[DFT (LDA)] W₃TiSi₂C₆ in #157 (remark: doubtful: it includes the strain energy of another functional's geometry): enthalpy of formation = 0.3 eV/atom
[PET-OMAD-S (machine-learned potential)] (110) Ag surface, d_slab = 17.6 Å: surface energy per unit area = 1.2 J/m²; vs experiment: Ag (Fm-3m): mean surface energy 1.14 J/m² (crystal-vapor)
[DFT (r2SCAN)] WMoGe2Si2 in Cmmm, (100) surface, 7.0 Å film (remark: doubtful: it includes the strain energy of another functional's geometry): surface energy per unit area = 2.0 J/m²
[PBEsol+D3] In, (111) film, about 10 Å thick: WF = 3.9 eV
[DFT (PBE)] (110) Nb surface, d_slab = 14.0 Å: mean NN distance = 2.806 Å, film thickness measured between the outermost atomic centers = 11.49 Å, shortest interatomic distance = 2.785 Å
[DFT (LDA)] BaSrGa₄Te₈ in #5, point defect V_Te⁰ (site 2 of 4), 28-atom supercell, referenced to the pure elements (remark: doubtful: it includes the strain energy of another functional's geometry): ΔEf = 2.0 eV
[DFT (PBE)] TiO₂ in #180: low-frequency dielectric constant = 9; vs experiment: TiO2 (phase not stated): static permittivity 90 (ceramic, at 1 MHz)
[DFT (PBEsol)] hexagonal Na₃Bi in #194: volume = 29 Å³/atom
[DFT (PBE)] TiRuNiAl in #99, point defect Sc_Ti, with 25% scandium: density of electronic states g(E) within roughly 0.4 eV on either side of the Fermi level = 0.392 states/eV per atom
[DFT (r2SCAN)] (110) cubic BAs surface, d_slab = 5.1 Å: surface energy per unit area = 1.6 J/m²
[DFT (PBEsol)] SrCaO2 in P-6m2, (11-20) surface, 8.5 Å film: mean NN distance = 2.310 Å, film thickness measured between the outermost atomic centers = 6.991 Å, shortest interatomic distance = 2.190 Å
[r²SCAN+D3(BJ)] Ga4AlSb5 in R3m, (11-20) surface, 4.4 Å film: IP = 5.1 eV
[DFT (PBE)] WCrSi₄ in #12: density of electronic states g(E) within roughly 0.2 eV on either side of the Fermi level = 0.119 states/eV per atom
[DFT (PBEsol)] (010) MgCd₃S₂Se₂ surface in #8, d_slab = 10.5 Å: theoretical band gap Eg = 1.7 eV
[SevenNet-0 (machine-learned potential)] Mg₂GeSiN₄ in #4: compression modulus = 158 GPa
[DFT (PBEsol)] Cs₄F₂ICl in #83, point defect Se_Cl, substituted fraction x = 1/4: a = 8.421 Å, c-axis length = 4.010 Å, average distance from the dopant site to its 8 nearest neighbors = 3.665 Å, change in average atomic volume = 1.754 %
[PBE+D3(BJ)] Bi₄Se₅S in #6: enthalpy of formation = -0.4 eV/atom
[DFT (LDA)] LiMg₂Ga in #225, point defect Ag_Li, substituted fraction x = 1/8 (remark: doubtful: the k-mesh, or the interpolation on it, may be too coarse): density of electronic states g(E) within roughly 0.4 eV on either side of the Fermi level = 0.237 states/eV per atom
[PET-MAD-S 1.6 (machine-learned potential)] Pb2SeTe in R-3m: enthalpy of formation = -0.6 eV/atom
[optB88-vdW] Ti3NiO6 in R3 (remark: doubtful: it includes the strain energy of another functional's geometry): enthalpy of formation = -2.9 eV/atom
[vdW-DF-C09] (112̄0) WC-type WN surface, d_slab = 8.5 Å (remark: doubtful: it includes the strain energy of another functional's geometry): surface energy per unit area = 2.5 J/m²
[HSEsol] HfPtSi in Pnma, neutral Si vacancy, 24-atom cell: theoretical occupied-unoccupied gap = 0.059 eV
[DFT (PBE)] tetragonal BaFe2As2 in I4/mmm, (101) surface, 11.2 Å film (remark: doubtful): density of electronic states g(E) within roughly 0.2 eV on either side of the Fermi level = 1.145 states/eV per atom
[MACE-MPA-0+D3(BJ) (machine-learned potential)] Sb₂Te₃ in #62, point defect V_Sb⁰ (7-fold site), 40-site supercell, μ_Te at the Te-rich limit: ΔEf = 1.1 eV